rearranged form of bare monoclinic HfO2(001), then modified (added HCl: 11.4 per nm²), recoil ejection of H2O from the surface, center-of-mass impulse on H<sub>2</sub>O along the outward normal, with its O atom 2.31 Å below the highest atom and 1 O-Hf bond to the substrate, cell area 1.06 nm², T = 0 K | r2SCAN molecular dynamics (remark: not checked against measurements; may be off, as the trajectory didn't conserve energy well; the threshold for a recoil of one of its atoms alone could be quite different) | threshold energy for recoil ejection: 1.75 eV | ratio of the recoil energy threshold to the removal energy with atoms held fixed: 0.97
bare NiSi(010), in the setting Pnma, whose b is the shortest axis, surface Si atom (bonded to 4 Ni and Si, and to C of the adsorbate; 0.1 Å above the adsorbate-free surface's top heavy atom) beside intact adsorbed Cr(CO)6, coverage 0.89 per nm² | RPBE ΔSCF on r2SCAN+rVV10 geometries (remark: its lab check passed, but had no case like this; the thin slab distorts; the surface is metastable, as it has a lower form; at best metastable, as a reacted form is lower) | Si 2p3/2 core-level binding energy (CLBE, Fermi-level reference, aligned to one measured peak): 99.17 eV | silicon 2p3/2 core-electron binding energy shift (ΔCEBE) from the same level in the substrate: -0.51 eV
4H-SiC, Cl dopant on a C site paired with an As dopant on a Si site, 4H polytype, charge -1, spin 1/2, on the hexagonal site of C and the hexagonal site of Si, about C1 symmetry, nucleus: Si with 4 C at 1.88 to 1.89 Å, 2.66 Å from the atom with the most spin | PBEsol on HSE06 geometries | Voronoi spin population of the atom: 0.053 electrons
bare Ir(111), ordered monolayer of the carboxylic acid C5H10O2 (R-COOH → RCOO* + ½ H2, R = butyl) | r2SCAN+rVV10 on rev-vdW-DF2 geometries (remark: not checked against measurements; a thicker slab probably binds a little more strongly; a small difference, which magnifies errors) | ΔE<sub>rxn</sub> per additional molecule for a coverage change from 3.93 to 4.49 nm⁻² (exothermic if negative): -1.3 eV | ΔE<sub>rxn</sub> per additional molecule for a coverage change from 4.49 to 5.24 nm⁻² (exothermic if negative): -1.1 eV
amorphous InGaZnO4 with 6.9 OH per nm², band of the bend of OH bonded to two Zn (mixed with the twist of SiH2 bonded to two O; the higher in wavenumber of 2 such; one mode per cell) at the reacting site after the step O-H* + O-SiH2(NEt2)* → (O)2SiH2* + HNEt2 (earlier: SiH2(NEt2)2 binds at O-H and loses NEt2 as HNEt2), 1.2 nm² cell | DFT (PBEsol) (remark: such values missed their lab check in r2SCAN+rVV10; one small patch, and a learned potential made the glass; the product may have lower forms) | harmonic wavenumber: 750 1/cm
non-crystalline In-Ga oxide of metal composition In:Ga = 3:1, O atom (neighbours In at 2.14 Å (which has 4 O), In at 2.21 Å (6 O), In at 2.27 Å (5 O), In at 2.27 Å (6 O); 2.16 Å from the defect) at an O vacancy (charge +2; the missing O was bonded to 3 In and 1 Ga; nearest metals In at 2.1 Å, In at 2.2 Å, In at 2.6 Å, Ga at 2.6 Å and In at 3.6 Å), spectrum broadened by 1 eV, photon energies calibrated using the experimental ZnO peak | r2SCAN with half a core hole (remark: not checked against measurements; a learned potential made the glass) | X-ray absorption cross-section σ at O K-edge peak 1 of 2: 1.30 Mb | O K-edge XAS intensity at the top of peak 2 of 2 (as a cross section): 1.19 Mb
reaction AlH3(N(CH3)3)* → AlH3* + N(CH3)3* on Al-terminated θ-CuAl2(001) precovered with 21.9 Cu per nm², simulation cell of 1.46 nm² in the surface plane | optB88-vdW//rev-vdW-DF2 (remark: the same calculation in rev-vdW-DF2 missed its lab check on clean surfaces' barriers; the surface itself rearranges; the layer rearranges into a lower form than its reference; an adsorbed state may be short-lived; it may split as it lands; the layer has a lower arrangement that the search missed; counts from the reactant's rearranged layer; the layer is metastable) | E<sub>TS</sub> − E<sub>IS</sub>, with the adsorbed reactant as initial state: 0.72 eV
ZrHfO<sub>4</sub> (space group Pc, #7), W dopant on a Hf site paired with an Al dopant on a Hf site, polar orthorhombic phase, Hf and Zr in alternate (001) planes, charge -2, spin 3/2, about C1 symmetry, nucleus: W with 6 O at 2.07 to 2.17 Å, part of the defect and with the most spin | HSE06 hybrid DFT (remark: transition-metal guests' couplings missed their lab check; much of the isotropic part may be the PAW potential's error; the PAW potential made test molecules' isotropic parts too large; the orbital term is left out, and may be large; the isotropic part lacks core polarization; in a test radical the isotropic part was over 25% off the all-electron value) | smallest-magnitude principal value of A(¹⁸³W): -137 MHz | ¹⁸³W hyperfine tensor principal value of intermediate magnitude: -143 MHz | largest-magnitude principal value of the ¹⁸³W hyperfine tensor: -148 MHz